With r2SCANh, we obtain for lutetium oxide hydroxide (LuO(OH)) [Pnma] a net spin moment of 0.00 Bohr magnetons per atom.
With r2SCAN meta-GGA, we obtain for Fe2 Mg1 S6 Sn1 [P-3m1] a volume per atom of 21.9 Å³ per atom.
With r2SCAN+rVV10, we obtain for Au1 Na2 Rb1 Si4 [Pmmn] a volume per atom of 24.9 Å³ per atom.
With r2SCAN meta-GGA, we obtain for Cu2 Na2 O6 Ru1 [C2/m] a net spin moment of 0.00 Bohr magnetons per atom.
With r2SCAN meta-GGA, we obtain for caesium auride (CsAu) [P-62m] a net spin moment of 0.00 Bohr magnetons per atom.
With DFT (PBE), we obtain for Hf3 K1 N1 O5 [Pmc2_1] a calculated smallest direct band-gap energy E_g,dir of 3.04 eV.
With r2SCAN+U, with Ce³⁺ and U = 5 eV, we obtain for Ce2GaB9 [Cmmm] (U: 5, valence: 3) an energy gap E_g including the 4f states at the r2SCAN+U level of 0.00 eV.
With r2SCAN meta-GGA, we obtain for B2 Be2 Hf1 Zr1 [Pmmm] a modulus of elasticity in shear of 150.1 GPa and an E of 350 GPa.
With DD-RSH-CAM with spin-orbit coupling, we obtain for CsCl-type RbBr [Pm-3m] a calculated minimum direct energy gap less the fundamental gap with the dielectric-dependent range-separated hybrid DD-RSH-CAM of 0.02 eV.
With r2SCAN meta-GGA, we obtain for Co1 Mn1 P2 [Pmn2_1] a formation energy from the elements of -0.51 eV/atom.
Calculations on K1 O5 Rb1 Sr1 W1 [C2/m] with r2SCAN meta-GGA yield a net spin moment of 0.00 Bohr magnetons per atom.
Calculations on KBiO2 [C2/c] with r2SCAN meta-GGA yield a ρ of 6.09 g/cm3.
Calculations on Ca1 Mn2 Pt2 [I4/mmm] with r2SCAN meta-GGA yield a formation energy from the elements of -0.73 eV/atom.
Calculations on Fe11 Na2 O17 [R-3m] with r2SCAN+U yield a net spin moment of 0.00 Bohr magnetons per atom.
Calculations on B4 Re1 Sc1 [Cmmm] with r2SCAN meta-GGA yield a ρ of 7.87 g/cm3, a decomposition energy (negative if stable) of 83 meV atom⁻¹, an atomization energy per atom of 6.68 eV/atom and a Fermi-level density of states of 0.29 per eV per atom.
With r2SCAN meta-GGA, we obtain for Ba2 Bi1 O6 Y1 [C2/m] a ρ of 7.00 g/cm3, a decomposition energy (negative if stable) of -92 meV atom⁻¹ and an atomization energy per atom of 5.43 eV/atom.